Simulation summary

Q: What does r²SCAN+rVV10 give for InSb2Se3 in C2/m?
A: The density is 5.70 g/cm³, the energy above competing phases is 178 meV/atom, the cohesive energy is 2.96 eV/atom and the states at Fermi level is 0.07 per eV per atom.

Q: What does r²SCAN+U give for KCrO2 in P63/mmc?
A: The magnetic moment is 0.00 μB per atom.

Task: estimate the PBEsol result for Zr3Ti2Si3 in P6_3/mcm.
Answer: magnetic moment 0.00 μB per atom

Q: What does r²SCAN+rVV10 give for MgAl2GeN4 in Pmn21?
A: The shear modulus is 110 GPa and the Young's modulus is 277 GPa.

Q: What does HSE06 give for BaGaSiH in P3m1?
A: The calculated least direct gap is 1.54 eV and the calculated band gap with spin-orbit coupling is 0.99 eV.

Task: estimate the r2SCAN result for Sc2BiSe in P63/mmc.
Answer: formation energy -1.31 eV per atom

Task: estimate the r2SCAN result for LaCoNi4 in Cmmm.
Answer: density 8.42 g/cm³, energy above competing phases 33 meV/atom, cohesive energy 4.72 eV/atom and states at Fermi level 0.61 per eV per atom

Task: estimate the r2SCAN result for the (10-1) surface of CuZnZrTe3 in C2/m.
Answer: surface energy 0.29 J/m²